DFT results

Within ωB97X-D3(BJ), the oxidative addition reaction Mo(CH2CHCHCH2)2 + SiH4 → MoH(CH2CHCHCH2)2(SiH3) in the gas phase (remark: the bond is only partly broken in the product) is found to have a Hirshfeld charge on Mo in the product of 0.44 e.